Within PBEsol, GaAl3N4 (space group P3m1) (+1.5% biaxial strain in the (0001) plane) is found to have a mean electron effective mass of 0.26 electron masses.
Within PBEsol, ScGaAl2N4 (space group Cm) is found to have a mean electron effective mass of 0.29 electron masses.
the indium aluminum nitride In$_{2}$AlN$_{3}$ (space group P$\bar{3}$m1, No. 164) was studied in WC, where its mean electron effective mass equals 0.14 electron masses.
Within LDA, ordered GeZr$_{0.5}$Ti$_{0.5}$O$_{3}$ (space group Fm$\bar{3}$m, No. 225) is found to have a mean electron effective mass of 0.27 electron masses.
the aluminum oxide Al$_{2}$O$_{3}$ (space group R$\bar{3}$, No. 148) was studied in mBJ, where its mean electron effective mass equals 0.43 electron masses.
Within r²SCAN, ordered Ba$_{0.5}$Ca$_{0.5}$Hf$_{0.5}$Zr$_{0.5}$O$_{3}$ (space group F$\bar{4}$3m, No. 216) is found to have a mean electron effective mass of 0.52 electron masses.
Within r²SCAN, ordered Si$_{0.5}$Ge$_{2.5}$N$_{4}$ (space group Cc, No. 9) (ε$_{biax}$ = -1.6% in the (001) plane) is found to have a mean electron effective mass of 0.31 electron masses.
Ca$_{2}$OTe (space group R$\bar{3}$m, No. 166) was studied in LDA (remark: doubtful), where its mean electron effective mass equals 0.28 electron masses.
Within LAK, the thallium indium iodide Tl$_{2}$InI$_{3}$ (space group Cmmm, No. 65) (1.5 GPa) is found to have a mean electron effective mass of 0.27 electron masses.
Within PBEsol+D3(BJ), β-Si$_{3}$N$_{4}$ ([1$\bar{1}$00] axis strained uniaxially by -2%) is found to have a mean electron effective mass of 0.49 electron masses. When Si3N4 (amorphous) is measured, the electron mass is 0.5 m_e (film, approximate value).
Y3AlO6 (space group Cm) (-1.2% biaxial strain in the (001) plane) was studied in PBEsol, where its mean electron effective mass equals 0.45 electron masses.
SiO2 (space group Cc) (-1.5% uniaxial strain along [100]) was studied in PBEsol, where its mean electron effective mass equals 0.56 electron masses. Measurements on SiO2 (amorphous) find an electron mass of 0.5 m_e (film, tunnelling effective mass, thermally grown thin oxide, Fowler-Nordheim tunnelling).